Task: estimate the DFT-HSE06 result for an O vacancy with 2 N in place of 2 O beside it near the interface of amorphous HfO2 on amorphous In2O3 (2.4 Å into the amorphous In2O3 from interface 1) (remark: one site in one model; one charge is only metastable; the defect moves or rebonds away from this site; a nearby site is lower; a lower state of another sort isn't counted; an unsure charge correction; this method missed its lab check).
Answer: defect level (+5/+4) above EV of a-In₂O₃ 4.74 eV